Compound	Space group	System	Theory	Remark	Result
V5Zn2Al	I4/mmm	-	optB88-vdW	-	density of states within about 0.2 eV of the Fermi energy 0.925 states/eV per atom
cubic GdAu₂Pb	Fm3̄m	-	DFT (PBEsol)	-	density of states within about 0.2 eV of the Fermi energy 0.497 states/eV per atom; Fermi velocity averaged over the Fermi surface 6.970 10⁵ m/s; spin polarization near EF -30.69 %; Voigt–Reuss–Hill shear modulus 20.58 GPa; Young's modulus (Voigt–Reuss–Hill average) 57.43 GPa; stiffness matrix element C11 101.4 GPa
hexagonal Sc₃CoGa₃Ge₂	P6̄2m	+0.75% axial strain in the [11̄00] direction	HSE12s	-	density of states within about 0.2 eV of the Fermi energy 0.207 states/eV per atom; E(ε) − E(0) 0.473 meV/atom; uniaxial stress σ (positive in tension) 1.224 GPa
tetragonal NpCuSbO	P4/nmm	strained +3.6% in shear between [110] and [001]	DFT (r2SCAN)	-	density of states within about 0.2 eV of the Fermi energy 0.742 states/eV per atom; spin polarization near EF 74.09 %; maximum site-projected spin moment 3.467 μB
rhombohedral V₃Cr₃Sb₂	R32	-	hybrid DFT (HSE06)	doubtful: the average over energy may be far from the value at the Fermi level itself, and can even change the other way	density of states within about 0.2 eV of the Fermi energy 0.487 states/eV per atom
orthorhombic Nb₃B₄	Immm	-	DFT (LDA)	-	density of states within about 0.2 eV of the Fermi energy 0.284 states/eV per atom
tetragonal CoMn₃	P4/nmm	-	BEEF-vdW	-	density of states within about 0.2 eV of the Fermi energy 1.480 states/eV per atom
monoclinic PbHg₂ZnSe₄	Pm	-	DFT (PBEsol)	-	density of states within about 0.2 eV of the Fermi energy 0.088 states/eV per atom